Calculated properties

formula	space group	case	method	remark	result
monoclinic BST50	Pm	(100) biaxial strain, ε_∥ = +2.4%, ε_⊥ = 0	GGA-PBEsol	-	strain-induced change in total energy 12.91 meV per atom; mean biaxial stress (tension positive) 6.867 GPa
rhombohedral Mo2CoNiSi2	R-3m	(0001) biaxial strain, ε_∥ = +2%, ε_⊥ = 0	MACE-MPA-0 (machine-learned potential)	doubtful: it relaxed to a cell whose proportions differ from the given one's by over 8%	strain-induced change in total energy 10.99 meV per atom; mean biaxial stress (tension positive) 5.899 GPa
monoclinic Ni4SiGe3	Pm	uniaxial ε_[010] = +2%, ε_⊥ = 0	GGA-PBE	doubtful	strain-induced change in total energy 2.836 meV per atom
rock-salt SrTe	Fm-3m	+1.2% uniaxial strain along [001]	rSCAN	-	strain-induced change in total energy 1.157 meV per atom; uniaxial stress (+ tensile, − compressive) 0.883 GPa